DFT results

Within r2SCAN meta-GGA, fcc Rh Σ27 (1 -4 1)/(-11 -4 5) asymmetric grain boundary (θ = 35.4°) with interstitial O (rank 46 among 146 sites, lowest MLIP energy first, solute density 1.09 nm⁻²) (remark: not checked against measurements) is found to have a ΔE_seg (reference: solute at its most stable site in bulk Rh, negative = favourable) of -1.20 eV.